Computed values

A 2D sheet of ZrPtS₂Se₂ (Pm, No. 6) (2 layers thick) was studied in LDA, where its calculated smallest direct gap equals 0.737 eV.